DFT results

| compound | symmetry | theory | occupied Se 4p band centre relative to EF [eV] |
|---|---|---|---|
| La6SbAs2Se3 | C2/m | r2SCAN+rVV10 | -4.26 |